Calculated properties

Compound & Space group & Case & Theory & Remark & Result & experimental value \\
\hline
Zn2Ca2Sr & #139 & (100)-oriented surface, 4.9 Å film & TM & - & workfunction 2.36 eV & - \\
PtRh & #141 & (110)-oriented surface, 5.4 Å film & r²SCAN+SOC & - & computed energy gap 0.00 eV & - \\
Zn2Cd3SSe4 & #160 & (11-20)-oriented surface, 6.2 Å film & HSE & - & VBM depth below vacuum 6.27 eV & - \\
AgPt2 & #139 & Pd substituting for Pt, 1 in 18 & GGA-PBEsol & - & ΔE_sub -0.12 eV & - \\
SnCuCa & #189 & (10-10)-oriented surface, 19.1 Å film & r²SCAN+D3(BJ) & - & average DOS within approximately ±0.2 eV of the Fermi level 0.459 states/eV per atom & - \\
V6IrAu & Pm-3 & neutral B interstitial, 32-atom cell, from the pure elements & MS0 & doubtful: it includes the strain energy of another functional's geometry & formation energy 1.85 eV & - \\
Al4CuAg3La2 & #21 & Ba substituting for La, 1 in 6 & r²SCAN-L & - & average DOS within approximately ±0.4 eV of the Fermi level 0.604 states/eV per atom & - \\
Ge7SSe5Te & #8 & neutral Ge-on-Se antisite defect (site 3 of 5), 42-atom cell & HSE & - & computed maximum gap around the Fermi energy 0.345 eV; computed gap between the highest occupied and lowest unoccupied levels 0.000 eV & - \\
KAgReCl6 & P312 & - & r²SCAN & - & formation enthalpy -1.12 eV atom⁻¹ & - \\
Se & #221 & (111)-oriented surface, 12.9 Å film & r²SCAN+D3(BJ)-ATM & - & workfunction 5.20 eV & Se (phase not stated): work function = 5.9 eV (clean surface in vacuum) \\
Pt2IrCr & #123 & neutral C interstitial defect, 32-atom cell & GGA-PBEsol & - & maximum displacement of a host atom from its unrelaxed position 0.133 Å & - \\
Ti3Hf5C2N4 & #1 & - & r²SCAN & - & formation enthalpy -1.39 eV atom⁻¹ & - \\
Nb3Au2 & I4/mmm & Ru substituting for Nb (next to 2 Au and 12 Nb), 1 in 15 & r²SCAN & - & ΔE_sub 0.22 eV & - \\
Co8Fe & #12 & - & HISS & - & computed energy gap 0.00 eV & - \\
SrIrCuO5 & C2/c & (010) surface, 9.4 Å film & r²SCAN & - & average nearest-neighbor distance 1.917 Å; film thickness t from the outermost nuclear positions 8.154 Å; minimum interatomic distance 1.748 Å & - \\
Ti3HfN & #31 & - & r²SCAN-L & - & average DOS within approximately ±0.4 eV of the Fermi level 0.794 states/eV per atom & - \\
Al3GaAs3Sb & #156 & - & TPSS & - & harmonic mean of the directional hole effective masses 0.236 m_e & - \\
Ru6TaHf5 & #71 & neutral Ru-on-Hf antisite defect (site 2 of 3), 24-atom cell, from the pure elements & HSE & doubtful: it includes the strain energy of another functional's geometry & formation energy 2.94 eV & - \\
Ag2Ca3Ge4 & #12 & (010)-oriented surface, 6.5 Å film & HSE & - & computed energy gap 0.00 eV & - \\
VTaC2 & - & (100) film, about 13 Å thick, with Nb for the outermost V & GGA-PBEsol & - & workfunction 3.69 eV & - \\
Sn2SrBa2Sb4 & #12 & Si substituting for Sb (7-fold site), 1 in 16 & r²SCAN & - & a-axis length 16.82 Å; unit-cell edge length b 5.226 Å; cell parameter along the c axis 7.677 Å; doped-site bond distance d_avg, averaged over the 7 nearest neighbours 3.199 Å; volumetric strain based on volume per atom -1.404 % & - \\
GaIrYLa & #38 & (010)-oriented surface, 10.4 Å film & r²SCAN & - & surface energy per unit area 1.03 J/m2 & - \\
Ir2Zn2B & P4/mbm & - & r²SCAN & - & average DOS within approximately ±0.4 eV of the Fermi level 0.311 states/eV per atom & - \\
GaTaSc & #129 & (001)-oriented surface, 14.9 Å film & PET-OMat-S (machine-learned potential) & - & surface energy per unit area 0.75 J/m2 & - \\